Simulation summary

| formula | symmetry | method | result |
|---|---|---|---|
| CuGaSiSe4 | Aem2 | PET-OMat-S (machine-learned potential) | bulk modulus B0 35 GPa |
| Ni2MoGe2Si4 | C222 | r2SCAN meta-GGA | density of electronic states g(E) within roughly 0.2 eV on either side of the Fermi level 0.531 states/eV per atom |
| KPtF3 | Pm-3m | PET-MAD-S 1.6 (machine-learned potential) | bulk modulus B0 86 GPa |
| Ba3Mg2Cu2As4 | P-3m1 | SevenNet-l3i5 (machine-learned potential) | atomic volume 26.5 Å³/atom |